compound	system	theory	remark	result
one Ga atom filling a monovacancy 0.7 Å beneath the Mo(111) surface	-	RPBE on rescaled rev-vdW-DF2 geometries	the same calculation in rev-vdW-DF2 missed its lab check on pure metals	substitution energy (Ga taken from gaseous GaH3 minus 3/2 H2, Mo returned to solid Mo) -1.88 eV; segregation energy (from the like site 5.2 Å deep, negative if this site is favored) -1.09 eV
H at an interstitial site near the interface between (001)-oriented silicon and its SiO2 overlayer in model 2	0.1 Å into Si from interface 2, 2 Si bonds at q = +1, 1 Si bonds at q = -1	TASK	one site in one model; one charge is only metastable; the same calculation in HSE06 missed its lab check	transition level above valence band of Si (0/-1) 1.01 eV
PH3 adsorbed on GaN(0001), with NH2 on three in four of the top Ga atoms and NH3 on the rest	coverage 0.95 per nm², intact	r²SCAN+rVV10 in VASP	not checked against measurements; the slab has an unscreened polarization field	adsorption energy (negative if bound) -0.23 eV
one Cs atom on suspended single-layer 1H-WSe2 containing one W vacancy	in its adsorbed configuration, reached from the upper face	r²SCAN+rVV10	this method missed its lab check	height above the sheet's mid-plane 4.46 Å